Calculated properties

According to r2SCAN+rVV10, Ni5Ga2Sb (I4/mmm) has a volume of 12.2 Å³ per atom.
At the DFT (r2SCAN) level, the (010) face of hafnium niobium vanadium nitride Hf2NbVN4 (Cm) (d_slab = 4.7 Å) shows a mean distance to the nearest neighbour of 2.058 Å, a distance between the film's outermost nuclei of 3.133 Å and a shortest distance between two atoms of 1.851 Å.